First-principles data

When amorphous Ge36S64 is calculated with a learned potential, the density ρ is 2.769 g cm⁻³, the atom density is 35.73 atoms/nm³ and the mean coordination number is 2.69.

When amorphous Sn52Ga29Mg19 oxide is calculated with r²SCAN (remark: a learned potential made the glass), the low-frequency dielectric constant is 13.1.

When amorphous Ge13Sb9Te78 is calculated with r²SCAN with HSE06's shift (remark: a learned potential made the glass; this method failed a lab check: Tauc gap, between like materials), the calculated Tauc optical gap is 0.499 eV.

We ran r²SCAN with HSE06's shift on non-crystalline Ga24Sb18Se58 (remark: a learned potential made the glass; this method failed a lab check: Tauc gap, between like materials) and found that its calculated Tauc optical gap is 1.45 eV.